DFT results

According to RPBE, Ni_Ir at the Σ3 (111)[1-10] STGB in CsCl-type IrAl (0.62 nm² per solute atom) (remark: not checked against measurements; the fracture surfaces are metastable) has an effect of solute on work of separation, per solute atom, Rice-Wang (positive = cohesion-enhancing, negative = embrittling), ground-state solute site on either fracture surface of -0.72 eV.